Formula & Symmetry & System & Method & Remark & Result \\
\hline
gaseous TiO(OH)⁺ & - & singlet, cation of: hydroxooxotitanium & ωB97X-D3(BJ) & - & harmonic frequency ω_1 (of 6 modes, lowest first) 283 cm^-1; harmonic frequency ω_2 (of 6 modes, lowest first) 598 cm^-1; harmonic frequency ω_3 (of 6 modes, lowest first) 625 cm^-1; harmonic frequency ω_4 (of 6 modes, lowest first) 879 cm^-1; harmonic frequency ω_5 (of 6 modes, lowest first) 1188 cm^-1; harmonic frequency ω_6 (of 6 modes, lowest first) 3824 cm^-1 \\
Si(001)-(2×1) surface terminated with hydrogen except at the reaction site & - & band of the Si-H stretch of SiH2 bonded to Cl and Ge (2 modes per cell) at the reacting site after the step SiH2Cl2(g) → SiH2Cl* + Cl* (at neighbouring atoms of two dimers in one row (bare Ge and bare Ge)), 2.4 nm² supercell & r2SCAN+rVV10 & the product may have lower forms & harmonic band position averaged over modes with intensities as weights 2197 cm^-1; Morse-estimated fundamental ν$_{01}$ 2118 cm^-1; harmonic frequency with H replaced by D 1578 cm^-1 \\
4H-SiC(0001) with 1 ML of OH atop the surface Si atoms & - & band of the torsion of OH bonded to Si (mixed with the motion of the slab's own bonds; 7 modes per cell), 1.0 nm² supercell & rev-vdW-DF2 & an idealized termination; less sure, as it couples to atoms that were held & harmonic band position averaged over modes with intensities as weights 527 cm^-1 \\
β-Si3N4 & P63/m & B on Si's site next to C on Si's site, charge 0, C1 symmetry, local vibrational mode: the 2nd highest of 5 & PBEsol at r2SCAN's lattice & may lie within the host's longitudinal optical band & ν$_{harm}$ 1162 cm^-1 \\
bare (0001) surface of α-Al$_{2}$O$_{3}$ & - & gain peak (mostly the rock of CH3 bonded to N; the lower in wavenumber of 2 such) in the infrared difference spectrum (after less before, reacting groups only, field normal to the surface, 20 cm-1 line width) of the step SiMe3(NMe2) → SiMe3* + NMe2*, 1.4 nm² supercell & r2SCAN+rVV10 & such values missed their lab check in r2SCAN+rVV10; the product may have lower forms & ν̃_harm 1156 cm^-1 \\
alpha-gallium nitride & - & H$_\text{i}$–Ca$_\text{Ga}$ center, charge 0, Cs symmetry, local vibrational mode: the 3rd highest of 4, a bend or wag of H across its bond to N & PBEsol at r2SCAN's lattice & - & ν$_{harm}$ 994 cm^-1 \\
(101) surface of α-cristobalite SiO$_{2}$ with 4.9 OCH$_{3}$ groups per nm² & - & band of the umbrella of CH3 bonded to O (mixed with the antisymmetric deformation of CH3 bonded to O; 8 modes per cell), 1.6 nm² supercell & GGA-PBEsol & such values missed their lab check in r2SCAN+rVV10 & harmonic band position averaged over modes with intensities as weights 1409 cm^-1 \\
hydroxylated monoclinic HfO$_{2}$($\bar{1}$11) with terminal and bridging OH densities of 2.3 and 2.3 nm⁻² respectively & - & band of the bend of OH bonded to Hf and Zn (the lower in wavenumber of 2 such; one mode per cell) at the reacting site after the step O-H* + ZnEt2 → O-ZnEt* + C2H6, 1.3 nm² supercell & rev-vdW-DF2 & such values missed their lab check in r2SCAN+rVV10; the product may have lower forms & ν̃_harm 522 cm^-1 \\